Computed values

Q: What does DFT (LDA) give for InScK2O4 (P2/m)?
A: The mean electron mass is 0.37 m_e.

Q: What does DFT-PBEsol give for Al3AgTi (P3m1)?
A: The resistivity times mean free path, ρλ (in the basal plane) is 15.86 10⁻¹⁶ Ω m², the resistivity times mean free path, ρλ (along c) is 8.456 10⁻¹⁶ Ω m², the Poisson's ratio (Hill average) is 0.322, the longitudinal speed of sound in a polycrystal is 5.743 km/s, the transverse speed of sound in a polycrystal is 2.940 km/s and the elastic Debye temperature is 375.6 K.